{"formula": "Zn2Ni3MnO8", "sg": "R-3m, rhombohedral", "xc": "DFT-r2SCAN", "formation energy from the elements [eV/atom]": -1.50}
{"formula": "LaTiO3", "sg": "R-3c, rhombohedral", "xc": "DFT-PBE", "bulk modulus [GPa]": 173}
{"formula": "Eu2H2(BH4)Cl", "sg": "Cm, monoclinic", "xc": "DFT-r2SCAN", "volume [Å³ per atom]": 12.2}
{"formula": "Ca2ThS3", "sg": "P-3m1, trigonal", "xc": "r2SCAN+rVV10", "formation energy from the elements [eV/atom]": -2.28}